Simulation summary

Q: What does DFT-HSE06 give for substitutional N_O in a TiN(111)/o-Hf0.5Zr0.5O2/TiN(111) stack (interface 1, 1.1 Å from the electrode's outermost plane, site bonded to 3 Ti and 1 Zr, 6.3×10¹³ /cm²) (remark: one site in one model; the oxide holds a little charge at the Fermi level; run without spin; only its sign was checked against measurements)?
A: The electron injection barrier shift (positive = EWF increase) is -0.01 eV.

Q: What does DFT-HSE06 give for Y on Hf's site in a stack of monoclinic HfO2(001) between Ti3AlC(001) electrodes (2.9 Å from the electrode's outermost atomic layer at interface 1, bonded to 6 O, 7.5×10¹³ cm⁻²) (remark: one site in one model; run without spin; only its sign was checked against measurements)?
A: The electron injection barrier shift (positive = EWF increase) is 0.14 eV.